DFT results

At the r2SCAN level, monoclinic vanadium(V) oxyfluoride (VOF<sub>3</sub>) in P2<sub>1</sub>/c, No. 14 shows a r2SCAN band gap without spin-orbit coupling of 3.76 eV.
According to r2SCAN+rVV10, tetragonal AgGaSnSe<sub>4</sub> in I-4, No. 82 has an E<sub>hull</sub> of 11 meV/atom, an atomization energy per atom of 3.40 eV atom⁻¹, a mass density of 5.44 g/cm3 and a SOC-corrected formation energy of -0.470 eV atom⁻¹. Measurements on AgGaSnSe4 (tetragonal) find a density of 5.419 g/cm³ (calculated from X-ray cell).
According to r2SCAN, CuAu6In in P4/mmm has a formation energy of -0.07 eV atom⁻¹.
At the r2SCAN+U shifted to the HSE06 gap level, Mg2CrF6 in P42/mnm shows a zero-frequency electronic refractive index of 1.42, a high-frequency dielectric constant of 2.03, an index of refraction n for 589 nm light of 1.43, an optical birefringence (λ → ∞) of 0.011, an optical anisotropy Δn (589 nm) of 0.011 and a V-number of 98.
At the r2SCAN level, Ba2SrPt7B2 in R-3m shows a DOS(E<sub>F</sub>) (with SOC) of 0.19 per eV per atom.
According to r2SCAN+U, trigonal CsPdPuCl<sub>6</sub> in P312, No. 149 has a magnitude of the Cl quadrupole coupling constant of 17.6 MHz and a Cl NQR frequency ν<sub>NQR</sub> (highest line) of 9.26 MHz.
At the r2SCAN+U level, cubic potassium hypomanganate (K<sub>3</sub>MnO<sub>4</sub>) in P2<sub>1</sub>3, No. 198 shows a calculated bandgap of 2.31 eV.
According to r2SCAN+rVV10, LiTlY2Cl8 in P2/m has a formation energy of -2.30 eV atom⁻¹.
At the r2SCAN+U+rVV10 shifted to the HSE06 gap level, tetragonal Cs<sub>2</sub>TlMn<sub>2</sub>Cl<sub>7</sub> in I4/mmm, No. 139 shows an E<sub>onset</sub> (direct absorption, α = 1/μm) of 5.52 eV, a calculated excess of the optical onset over the energy gap of 0.07 eV, an E<sub>onset</sub> (direct absorption, α = 10/μm) of 5.71 eV, a direct-transition absorption coefficient α(589 nm) of 0.00 per μm and an ideal solar conversion efficiency of a 0.5 micron thick PV cell without phonon-assisted absorption of 0.0 %.
At the HSE06 level, monoclinic Th(AsO<sub>4</sub>)Cl in C2/m, No. 12 shows a calculated smallest valence-to-conduction band separation at the same k-point of 5.67 eV, a calculated electronic band gap E<sub>g</sub> with SOC included of 5.68 eV and a calculated smallest direct gap including spin–orbit coupling (SOC) of 5.68 eV.
At the r2SCAN level, K4TlF5 in I4/m shows a conduction-band effective mass of 1.10 m0.
According to r2SCAN+rVV10, monoclinic GeNTe in C2/m, No. 12 has a mean Bader charge on germanium atoms of 0.43 e, a mean Bader charge on nitrogen atoms of -0.03 e and a mean Bader charge on tellurium atoms of -0.40 e.
According to r2SCAN+rVV10, monoclinic Zr<sub>4</sub>Te<sub>5</sub>Se in C2/m, No. 12 has a wavelength of the reflectance dip of 440 nm and a reflectivity at the dip wavelength of 30 %.
According to r2SCAN+rVV10 shifted to the HSE06 gap, C12H12AgN3O5 in P-1 has a refractive index at 589 nm in a direction 34° from the b axis of 1.70, a n(589 nm) at 38° from the a axis of 1.82 and a refractive index (589 nm, 12° from c) of 2.02.
According to r2SCAN+rVV10, triclinic C<sub>24</sub>H<sub>26</sub>Cl<sub>2</sub>CoN<sub>4</sub>O<sub>16</sub> in P-1, No. 2 has a C<sub>24</sub> of -1.2 GPa, a C<sub>25</sub> of -3.4 GPa, a C<sub>26</sub> of 7.4 GPa, a C<sub>34</sub> of -5.3 GPa, a C<sub>35</sub> of 2.9 GPa and a C<sub>36</sub> of -1.7 GPa.
According to r2SCAN, hexagonal Zr<sub>4</sub>InBiN<sub>2</sub> in P-6m2, No. 187 has a resistivity–mean free path product along the worst axis of 52.7 ×10⁻¹⁶ Ω m².